{"compound": "AlCu", "space_group": "P4/mmm, No. 123", "method": "PET-OMat-S (machine-learned potential)", "remark": "doubtful: the cell and its end members may not have kept one structure", "alloy formation energy referenced to the Fm-3m phases of copper and aluminum [meV atom⁻¹]": -169.3}